Q: What does r²SCAN give for MnIrPd<sub>6</sub> (Fm-3m, cubic)?
A: The mean interband ε2 from 800 to 2500 nm is 49.